Simulation summary

Compound	Symmetry	System	Functional	Remark	Result
Ti6IrBi	Pm-3	Ni substituting for Ir, 1 in 4	HSE	-	ΔE<sub>sub</sub> 2.19 eV
Cs<sub>4</sub>AuBr<sub>3</sub>	Cmmm	neutral Au<sub>Br</sub> (site 2 of 2), 32-atom cell, from the pure elements	SOGGA	doubtful: it includes the strain energy of another functional's geometry	formation enthalpy 3.76 eV
Zr2GaC	R3m	(11-20) surface, 8.2 Å film	r2SCAN+SOC	-	computed VBM–CBM gap 0.00 eV
SnSTe	R3m	Pb<sub>Sn</sub> (3-fold site), 1 in 8	GGA-PBEsol	-	ΔE<sub>sub</sub> 0.42 eV
Cd2Zn4S3Te3	P3m1	Hg substituting for Cd (next to 3 S and 1 Te), 1 in 8	HSE	-	computed largest energy gap near the Fermi level 0.740 eV; computed HOMO-LUMO energy gap ΔE<sub>HL</sub> 0.740 eV
Y<sub>3</sub>Ag<sub>4</sub>InS<sub>8</sub>	C2/m	Co<sub>Ag</sub> (site 1 of 3), 1 in 8	GGA-PBEsol	-	computed largest energy gap near the Fermi level 0.486 eV; computed HOMO-LUMO energy gap ΔE<sub>HL</sub> 0.053 eV
TiSnTaS<sub>6</sub>	Cm	neutral Vac<sub>S</sub> (next to 1 Ta and 2 Ti), 27-atom cell	r²SCAN	-	DOS within ~0.4 eV of E<sub>F</sub> 0.370 states/eV per atom
Hf<sub>2</sub>MoZn<sub>2</sub>(100) slab	Cmmm	5.4 Å film	r2SCAN+SOC	-	DOS within ~0.2 eV of E<sub>F</sub> 0.903 states/eV per atom
HgP<sub>2</sub>(11-20) slab	P6<sub>3</sub>/mmc	6.6 Å film	HSE	-	computed VBM–CBM gap 0.00 eV
Pt<sub>3</sub>Cu<sub>7</sub>(010) slab	C2/m	5.6 Å film	GGA-PBEsol	-	vacuum work function 5.16 eV
Cd4MgZnS6	P1	-	PET-OMat-S (machine-learned potential)	-	formation energy per atom -0.80 eV per atom
Na<sub>2</sub>PtS<sub>2</sub>(010) slab	Immm	9.9 Å film	HISS+SOC	-	computed direct band gap 1.907 eV